Simulation summary

Within HSE06 on r2SCAN+rVV10 geometries, monoclinic (P21/c) ZrO2 with Ga on 6.25% of the cation sites and compensating vacancies on 1.56% of the O sites (stress-free, one quasi-random Zr30Ga2O63 cell) (remark: not checked against measurements) is found to have a highest occupied state relative to that of the ferroelectric Pca2_1 phase (anion alignment) of 0.03 eV and a CBM relative to the polar Pca21 phase's CBM, anion-aligned of 0.07 eV. Within r2SCAN+rVV10, NF3 on an otherwise clean W(110) surface (coverage 0.88 per nm², reacted: split into N (on W) and 3 × F (on W), 3 F-N bonds opened) (remark: this method missed its lab check; other products may be lower) is found to have an E_ads for reactive adsorption from the gas phase (negative if exothermic) of -12.46 eV. An O atom (bonded to 2 In and 1 Ga; 3.21 Å from the defect) at an O vacancy (charge 0; the missing O was bonded to 1 In, 1 Ga and 1 Zn; nearest metals Zn at 1.7 Å, Ga at 1.7 Å, In at 2.5 Å, Ga at 2.6 Å and In at 2.9 Å) in glassy InGaZnO4 was studied in r²SCAN (remark: not checked against measurements; a learned potential made the glass; includes a lasting rearrangement of the glass; with the core hole its sign may differ), where its O 1s BE shift (initial state only) vs. mean O BE of the defect-free film equals 0.03 eV and its initial-state O 1s core-level shift (CLS) from the same atom's binding energy in the pristine structure equals 0.10 eV. Within r2SCAN+rVV10//rev-vdW-DF2, SiF3N(CH3)2 adsorbed on Si-terminated C49-TiSi2(021) (axes a < c < b) (remark: the same calculation in rev-vdW-DF2 missed its lab check) is found to have a surface binding energy of the adsorbate, Eb (negative if bound) of -0.56 eV and a ΔEf (references: CH4(g), NH3(g), SiH4(g), HF(g), H2(g)) of -3.21 eV. Within r2SCAN-D4//ωB97X-D3(BJ), the product complex for the gas-phase ligand-exchange reaction WO2Cl2 + Si2H6 → WH(O)2Cl + SiH3SiH2Cl (singlet state) (remark: not checked against measurements) is found to have an enthalpy change from the free reactants at 298 K of 32.5 kJ mol⁻¹. Within HSE06 on r2SCAN+rVV10 geometries, B1 zinc oxide is found to have a calculated electronic band gap of 2.8 eV. Experimentally, ZnO (P63mc) has a band gap of 3.37 eV (300 K). Within r²SCAN, an In atom (bonded to 4 O and 1 H; to 5 O without the defect; 2.02 Å from the defect) at an O vacancy holding one H (charge +1; as H on metal; the missing O was bonded to 3 In and 1 Zn; nearest metals Zn at 1.8 Å, In at 2.1 Å, In at 2.5 Å, In at 2.6 Å and Zn at 3.6 Å) in a-InGaZnO (In:Ga:Zn = 3:1:2) (remark: not checked against measurements; a learned potential made the glass; without the cell's charged background, about 0.2 eV higher per unit of positive charge; with the core hole its sign may differ) is found to have an In 1s BE shift (initial state only) vs. mean In BE of the defect-free film of 0.21 eV and an initial-state In 1s core-level shift (CLS) from the same atom's binding energy in the pristine structure of 0.44 eV. transition state 2 of the aqueous Si(NH2)2F-NH2 + H3PO4 reaction (Si-N cleavage, silicon nitride cluster model) (3 further explicit waters, etchant at 1 mol/L, associative path; at this point: H transfer) was studied in ωB97M-V/SMD//B3LYP-D4, where its Wiberg bond order between the central Si and the leaving N equals 0.44, its IAO partial charge of the central Si equals 1.82 e and its charge of the departing N atom in the intrinsic atomic orbital basis equals -0.78 e. Within HSE06, an O atom (bonded to 3 Zr at 2.06 to 2.11 Å; 5.9 Å into the monoclinic ZrO2 from the interface) in a stack of m-ZrO2(001)/a-SiO2 heterostructure (remark: one small model of the interface) is found to have an IAO-derived net atomic charge q(O) in the ground state of -0.77 e. Within PBE0-D3(BJ), gaseous [ZnMe(OAc)]2 is found to have a molecular dipole moment of 2.29 D, an E_HOMO of -7.52 eV, a calculated ΔE_HOMO-LUMO of 6.95 eV, a ZPE of 458.4 kJ mol⁻¹, a molar entropy under standard conditions of pressure, 298 K of 612 J/(mol K) and an ω of the strongest IR band (harmonic) of 1680 cm^-1. Within RPBE ΔSCF on r2SCAN+rVV10 geometries, a surface Ru atom (bonded to 9 Ru, and to Cl of the adsorbate; 1.2 Å below the adsorbate-free surface's top heavy atom; one of 3 alike) beside reacted Si(nPr)Cl3 (split into C3H7ClSi (on O and Ru) and 2 × Cl (on Ru)) on Ru(0001), with a quarter layer of O in hcp hollows (2×2) (coverage 0.99 per nm²) (remark: its lab check passed, but had no case like this; other products may be lower) is found to have a Ru 3d5/2 core-electron binding energy (CEBE) from EF on a scale anchored to one measured line of 279.72 eV and a Ru 3d5/2 binding energy shift relative to the substrate peak of -0.28 eV. An O atom (bonded to 3 In and 1 Ga; 2.93 Å from the defect) at an O vacancy (charge 0; the missing O was bonded to 2 In and 2 Ga; nearest metals Ga at 1.8 Å, In at 1.9 Å, Ga at 2.2 Å, In at 2.7 Å and Ga at 3.3 Å) in amorphous In-Ga oxide (In:Ga = 3:1) was studied in r²SCAN (remark: not checked against measurements; a learned potential made the glass; it may ionize in a larger cell; with the core hole its sign may differ), where its O 1s BE shift (initial state only) vs. mean O BE of the defect-free film equals -0.33 eV and its initial-state O 1s core-level shift (CLS) from the same atom's binding energy in the pristine structure equals 0.01 eV.